First-principles data

a free-standing (10-10) film of 5 cation layers cut from wurtzite (P63mc) AlN, bare / r2SCAN+rVV10 (remark: not checked against measurements) / surface stress along the 3.10 Å cell edge (tensile positive): -3.77 N/m / diagonal component of the surface stress tensor perpendicular to the 3.10 Å lattice vector (tension taken as positive): -5.81 N/m / magnitude of the surface shear stress along the 3.10 Å cell edge: 0.00 N/m